When NiSi thermal ALD (allyl(cyclopentadienyl)nickel pulse, then SiH3Cl pulse) on the Ni/Si-terminated (010) face of NiSi, axes b < a < c (doses: 10 Pa for 2 s then 100 Pa for 10 s, with 5 s purges) is calculated with a mean-field microkinetic model on RPBE//rev-vdW-DF2 (worse than guessing on published processes) (remark: this model missed its lab check; growth from the precursor alone may be false; the precursor already loosens a ligand as it lands; the model has no sink for the precursor's carbon, so any that stays limits growth; some by-products' volatility is assumed; saturation is unsure, as dense layers rebuild the surface; no growth of NiSi, with solid C favoured; that may be false, as this functional puts deposition too far uphill; a gap in growth may be false, as a full layer can jam in the model), the net Ni growth per cycle (100 °C) is 0.00 atoms/nm² and the net Si growth per cycle (100 °C) is 0.00 atoms/nm².
When thermal ALD of NiSi2 on Si-terminated NiSi2(111) using Ni(EtCp)2 and SiH2I2 dosed in that order (doses: 10 Pa for 2 s then 100 Pa for 10 s, with 5 s purges) is calculated with a mean-field microkinetic model on r2SCAN+rVV10//rev-vdW-DF2 (worse than guessing on published processes) (remark: this model missed its lab check; growth from the precursor alone may be false; the model has no sink for the precursor's carbon, so any that stays limits growth; saturation is unsure, as dense layers rebuild the surface; unlimited, CVD-like growth from an endless supply of gas, off the film's composition, with solid C favoured), the net Ni growth per cycle (300 °C) is 1.1 atoms/nm², the net Si growth per cycle (300 °C) is 0.00 atoms/nm², the net Ni growth per cycle (400 °C) is 22 atoms/nm² and the net Si growth per cycle (400 °C) is 0.024 atoms/nm².
We ran a mean-field microkinetic model on rev-vdW-DF2 (worse than guessing on published processes) on thermal (non-plasma) ALD of Ni onto Ni(111) with sequential Ni(tmeda)Cl2 and Zn(C2H5)2 exposures, Ni(tmeda)Cl2 first (doses: 10 Pa for 2 s then 100 Pa for 10 s, with 5 s purges, tmeda: tetramethylethylenediamine) (remark: this model missed its lab check; the model has no sink for the precursor's carbon, so any that stays limits growth; self-limited growth, with solid C favoured) and found that its net Ni growth per cycle (300 °C) is 0.22 atoms/nm².
We ran a mean-field microkinetic model on rev-vdW-DF2 (worse than guessing on published processes) on thermal ALD of Ni2Si on Ni-terminated δ-Ni2Si(100) (axes b < a < c) from NiCp(NO), then Si2H6 (doses: 10 Pa for 2 s then 100 Pa for 10 s, with 5 s purges) (remark: this model missed its lab check; the precursor already loosens a ligand as it lands; the model has no sink for the precursor's carbon, so any that stays limits growth; saturation is unsure, as dense layers rebuild the surface; no growth of Ni2Si, with solid C favoured; that may be false, as this functional puts deposition too far uphill; a gap in growth may be false, as a full layer can jam in the model) and found that its net Ni growth per cycle (400 °C) is 0.00 atoms/nm² and its net Si growth per cycle (400 °C) is 0.0084 atoms/nm².